Crystal	Case	Method	Remark	Sliding barrier (out of AbBcA BcCaB stacking) [meV per unit cell]	Sliding barrier per area (out of AbBcA BcCaB stacking) [meV/Å²]	Sliding barrier (out of AbBcA CaAbC stacking) [meV per unit cell]
bilayer of α-In2Se3 (fourfold side down) sliding from AbBcA BcCaB to AbBcA CaAbC stacking	sites lettered from the bottom, anions in capitals	rev-vdW-DF2	not checked against measurements; rough, as the gap is nearly or fully closed; a layer's own planes slip at some shifts, so it may keep its form only by symmetry; sensitive to the choice of valence shells; a change to the β form may be easier than sliding	29.81	2.092	16.08